Calculated properties

* amorphous Si3N4 film surface with NH2 and NH site densities of 4.3 and 4.3 nm⁻², respectively, reaction N-H* + BuCCH → N-(BuCCH·H)* (BuCCH = 1-hexyne), 1.16 nm² supercell, gas pressure 10 Pa: transition-state theory on rev-vdW-DF2//r²SCAN+rVV10 (remark: this method missed its lab check on sticking probabilities; its edge-sharing tetrahedra may be unusually reactive; one patch of a glass that a learned potential made; the slab has a lower form; with estimated vibrations) log10 of the site-normalised net rate (s⁻¹) at 150 °C, parallel reactions not considered -13.7, log10 of the site-normalised net rate (s⁻¹) at 250 °C, parallel reactions not considered -11.4, log10 of the site-normalised net rate (s⁻¹) at 350 °C, parallel reactions not considered -9.8, log10 of the site-normalised net rate (s⁻¹) at 450 °C, parallel reactions not considered -8.6
* amorphous InGaZnO4, O atom (bonded to 2 In and 2 Zn; 3.92 Å from the defect) at interstitial H (charge -1; as a hydroxyl; nearest metals Zn at 2.4 Å, Ga at 2.5 Å, Ga at 2.5 Å, In at 2.7 Å and Zn at 3.2 Å): DFT (r2SCAN) (remark: such values missed their lab check; a learned potential made the glass; metals trap two of the electrons, and in HSE06 such forms are almost never as stable as charge +1; includes a lasting rearrangement of the glass) ¹⁷O QCC (C_Q) 1.56 MHz, electric field gradient asymmetry parameter 0.83
* isolated Ni⁰–Xe⁰ atom pair, lowest electronic state found, relative to the separated-atom limit: scalar-relativistic ωB97M-V (remark: not checked against measurements) two-body interaction energy at 0.3 Å separation 9212.6 eV, two-body interaction energy at 0.35 Å separation 6191.9 eV, two-body interaction energy at 0.4 Å separation 4350.3 eV, two-body interaction energy at 0.45 Å separation 3092.3 eV, two-body interaction energy at 0.5 Å separation 2204.0 eV, two-body interaction energy at 0.6 Å separation 1198.1 eV
* sinoite (Si2N2O), N monovacancy (V_N), M_tot = 0 μ_B at q = +3, M_tot = 1 μ_B at q = +2: HISS (remark: the same atoms are lower as another defect; one charge is never the lowest (negative U); such values missed their lab check) vertical transition energy for radiative electron capture, initial charge state +3 3.21 eV, E_opt (vertical), hole photoionization to the valence band from charge +3 4.22 eV
* (0001) LaF3, reaction LaI3* → La vacancy + LaI3(g) at a top La atom (originally bonded to 9 F), surface unit cell of 1.33 nm²: r²SCAN+rVV10 (remark: not checked against measurements) desorption energy of the volatile etch product 6.88 eV
* the gas-phase dissociative ionization e⁻ + SnMe2Et → SnMeEt + CH3⁺ + 2 e⁻: CCSD(T)//ωB97X-D3(BJ) (remark: not checked against measurements) thermochemical reaction threshold ΔE(0 K) 11.46 eV
* amorphous In-Ga-Zn oxide (In:Ga:Zn = 4:2:3), In atom (bonded to 4 O; to 5 O without the defect; 2.07 Å from the defect) at an O vacancy (charge 0; the missing O was bonded to 1 In, 1 Ga and 1 Zn; nearest metals Ga at 1.5 Å, Zn at 1.6 Å, In at 2.1 Å, In at 3.2 Å and In at 3.4 Å): DFT (r2SCAN) (remark: not checked against measurements; a learned potential made the glass; with the core hole its sign may differ) initial-state indium 1s core-electron binding energy minus its mean value in the film without defects 0.35 eV, initial-state In 1s core-level shift (CLS) from the same atom's binding energy in the pristine structure 0.60 eV
* clean Si-Co-Si trilayer-terminated CoSi2(111), C atom (bonded to 2 H, N and C; one of 4 alike) of intact adsorbed Hf(NEtMe)4, adsorption density 0.91 nm⁻²: PBEsol ΔSCF on r²SCAN+rVV10 geometries (remark: its lab check passed, but had no case like this; the hole is probably overscreened in this small cell; a charge-transfer final state, so the main line may lie higher) C 1s binding energy (referenced to the Fermi level, calibrated to one measured line) 286.32 eV
* NiAl(110) slab, initially bare, with F surface coverage of 4.3 atoms per square nanometre, removal of one surface atom as Ni(g), surface unit cell of 0.92 nm²: r²SCAN+rVV10 (remark: not checked against measurements; a rebuilt layer, which a real surface needn't reach; an upper bound) energy of removal at the most favourable site found, using surface ligands where any are needed 5.18 eV
* Al(Me-amd)(C2H5) adsorbed on Al/Ir-terminated IrAl(110), Me-amd: N,N'-dimethylacetamidinate: rev-vdW-DF2 Al-N bond length of the adsorbed species 2.07 Å, longest C–N bond in the adsorbed species 1.50 Å
* 3C-SiC [F-43m, #216], Mg replacing Si (Mg_Si), q = -2, n_def = 1 × 10²⁰ cm⁻³, no scattering by free carriers: PBEsol (partly with r²SCAN force constants) + T-matrix and Boltzmann transport (remark: the same calculation in r2SCAN missed its lab check on dopants that give free carriers; the defect's scattering is probably a little low) average phonon-defect scattering rate at 2 THz due to force-constant changes only 0.081 ns⁻¹, average phonon-defect scattering rate at 3 THz due to force-constant changes only 0.42 ns⁻¹, average phonon-defect scattering rate at 4 THz due to force-constant changes only 1.7 ns⁻¹, average phonon-defect scattering rate at 6 THz due to force-constant changes only 31 ns⁻¹, average phonon-defect scattering rate at 8 THz due to force-constant changes only 120 ns⁻¹, average phonon-defect scattering rate at 12 THz due to force-constant changes only 60 ns⁻¹
* Al-site Ni at the [1-10] symmetric tilt Σ3 (111) grain boundary in CsCl-type RuAl, solute concentration at the boundary of 1 atom/0.62 nm²: DFT (r2SCAN) (remark: not checked against measurements) energy of the solute at its most stable segregation site minus that on a substitutional site in bulk RuAl -0.32 eV
* gaseous FeI(CO)4⁺, singlet, cation of: tetracarbonyliodoiron: ωB97X-D3(BJ) ∠(C–Fe–I)_max 158 °
* clean Ir(111), Si atom (bonded to 3 C and Cl) of intact adsorbed SiMe3Cl, adsorption density 0.98 nm⁻²: r²SCAN+rVV10 (remark: at best metastable, as a reacted form is lower) d_min(Si–C) 1.85 Å, longest Si–C bond length 1.86 Å, length of the Si–Cl bond 2.14 Å, vertical distance above the highest heavy atom of the adsorbate-free surface 3.9 Å
* clean Si(001)-2×1, with its top layer of Ge, reaction Sn (second layer) + Ge (top layer) → Sn (top layer) + Ge (second layer) (direct exchange between the top two layers; the two bonded atoms swap places directly, with no adatom or vacancy to help), 2.36 nm² cell: RPBE//r²SCAN+rVV10 (remark: not checked against measurements; a bare dimer is flat rather than buckled in some state) E_act 0.96 eV, reverse activation energy 1.22 eV, overall kinetic barrier (largest cumulative energy climb between any state and a later one) 1.08 eV
* clean Mo(110), reaction Mo(PhEt)2 → Mo(PhEt)* + PhEt* (Mo(PhEt)2 = bis(ethylbenzene)molybdenum) at a full inhibitor layer of acetylacetone (enol) (bound by Hacac → C5H7O2* + ½ H2; 3.3 per nm²), less one molecule per cell,, 1.54 nm² surface unit cell: rev-vdW-DF2//r²SCAN+rVV10 (remark: not checked against measurements; from a constrained structure, not a true saddle; the top may be a constrained point on the way into the layer) transition-state energy relative to the separated reactants 2.49 eV, change in transition-state energy on inhibition, inhibited minus uninhibited, most favourable site on each surface 5.39 eV
* Sc-decorated (11-21)[1-100] symmetric tilt grain boundary in hcp Ru, substitutional solute on the Ru site, 4.77 atoms nm⁻²: PBEsol + Landauer transport (remark: the same calculation in r2SCAN missed its lab check on pure metals' clean boundaries; may not be converged) added area-specific resistance vs. the undoped boundary 0.278 fΩ m², AR 0.676 fΩ m², average electron reflection coefficient 51.4 %, Landauer–Büttiker conductance per unit area 0.7603 ×10¹⁵ S/m²
* extra ruthenium atom in fluorosilicate glass (SiOF) with F content of 7%, net charge +2, Fermi energy at midgap, cell average over ground-state sites: DFT (r2SCAN) (remark: not checked against measurements; the glass is a bond-switching model) incorporation energy with respect to bulk Ru 6.61 eV, solution energy relative to an isolated Ru atom 0.34 eV
* amine-functionalized monoclinic HfO2(001) bearing 3.8 bridging NH2 and 3.8 bridging OH groups per square nanometer, reaction SiMe3(NMe2) → SiMe3* + NMe2* (SiMe3(NMe2) = (dimethylamino)trimethylsilane), 1.06 nm² supercell, gas pressure 10 Pa: transition-state theory on ωB97M-V//r²SCAN+rVV10 (remark: r2SCAN+rVV10 missed its lab check on sticking probabilities; the slab has a lower form; with estimated vibrations) log10 of the forward rate constant from the adsorbed state (s⁻¹) at 250 °C 2.1
* In-Ga-Zn oxide (amorphous, 2:1:1 metal atomic ratio), In atom (bonded to 6 O; 3.95 Å from the defect) at an O vacancy (charge 0; the missing O was bonded to 2 Ga and 1 Zn; nearest metals Zn at 1.5 Å, Ga at 1.6 Å, Ga at 2.3 Å, Ga at 2.5 Å and Ga at 3.4 Å): HSE06 on r²SCAN geometries (remark: such values missed their lab check, which had only other elements; a learned potential made the glass) nuclear quadrupole interaction constant C_Q(¹¹⁵In) 316 MHz
* Si–Si bond cleavage in the silicon cluster model SiH(SiH3)2-SiH3 by HF2⁻ in the presence of NH4⁺ in aqueous solution, 3 extra explicit H2O, [preassociated etchant] = 1 M, associative mechanism: PBE0-D3(BJ)/SMD//B3LYP-D4 (remark: this method missed its lab check) ΔG‡ at 25 °C (maximum rise in G from the reactants or any prior minimum) 127.6 kJ mol⁻¹, log10 of the pseudo-first-order Eyring rate constant per bond in s⁻¹ at 25 °C and 1 mol/L preassociated etchant -9.6
* alpha-phase Al2O3 with a clean exposed (0001) plane, ordered monolayer of the sulfonic acid C6H6O3S (R-SO3H → RSO3* + H*, R = phenyl, H* on a surface anion), packing density 3.41 molecules/nm², 2 per supercell: optB88-vdW on rev-vdW-DF2 geometries (remark: not checked against measurements) ΔE_rxn per molecule (vs uncoated surface + gas, negative if favourable) -3.38 eV
* aqueous cleavage of the Ge-S bond of Ge(OH)3-SGeH3 (a cluster model of sulfur-passivated germanium) by HCl, 3 extra explicit H2O, [preassociated etchant] = 1 M, associative mechanism: ωB97M-V/C-PCM//B3LYP-D4 (remark: this method missed its lab check) G_rel of the reactant complex (RC) at 25 °C, with the infinitely separated reactants set to zero 14.7 kJ mol⁻¹, Gibbs free energy of the first transition state (Ge-Cl bond formation and H transfer) relative to the separated reactants at 25 °C 64.2 kJ mol⁻¹, Gibbs energy of the addition intermediate at 25 °C measured from the isolated reactants 61.2 kJ mol⁻¹, Gibbs free energy of the product complex relative to the separated reactants at 25 °C 24.1 kJ mol⁻¹
* electron attachment to an isolated TiF2(OH)2 molecule with dissociation into neutral TiF2(OH) and the OH⁻ anion: PBE0-D3(BJ)//ωB97X-D3(BJ) (remark: not checked against measurements) thermochemical reaction threshold ΔE(0 K) 2.84 eV